- F diffusion in bulk hcp Ru: r²SCAN (remark: this method missed its lab check) E_mig (interstitial F) 0.55 eV